InB2NAsP (space group Pm) by DFT (r2SCAN) → electron band mass 0.20 m₀
Pb3CdSe4 (space group Amm2) by DFT-LDA → electron band mass 0.12 m₀
C28H24N2O4S4 (space group P-1), under 0.5 GPa pressure by HSEsol (remark: doubtful) → electron band mass 1.89 m₀
CaPbTeO6 (space group P312) by TASK → electron band mass 0.57 m₀
C8H16N2O8S2 (space group P-1), uniaxially strained by -1.5% along [001] by r²SCAN+D3(BJ) (remark: doubtful) → electron band mass 3.99 m₀
Sr2CaB2Se6 (space group C2/m), at the lattice parameters of Ba2CaB2Se6 by DFT (PBEsol) → electron band mass 0.93 m₀
NaLiRaSnS4 (space group I-4) by DFT (r2SCAN) → electron band mass 0.40 m₀
Cd2ZnWO6 (space group P21/c), +4.5% shear strain between [001] and [010] by DFT (PBEsol) (remark: doubtful) → electron band mass 0.61 m₀
C5H12Cl2N4OZn (space group P-1), at 6 GPa by HSE06+D3(BJ) → electron band mass 1.89 m₀
LaScOS2 (space group P4/nmm) by vdW-DF2 → electron band mass 0.61 m₀
C7H3ClN2O2 (space group P-1) by rVV10 (remark: doubtful) → electron band mass 7.49 m₀
cubic CsPbCl3 (space group Pm-3m) by DFT (PBEsol) → electron band mass 0.24 m₀